r2SCAN+rVV10 gives a free-standing (-111) film of 6 cation layers cut from monoclinic (P21/c) Hf0.5Zr0.5O2 (Hf and Zr in alternate planes, bare, doped with 1 Ge for Hf per 44 Å² cell, dopants in the outermost cation layer) (remark: not checked against measurements) a solution energy (taking up rutile GeO2 and giving off monoclinic HfO2) of 0.448 eV per Ge and a change on doping in the vacuum-level step (face near the dopants minus far face) of -0.20 eV.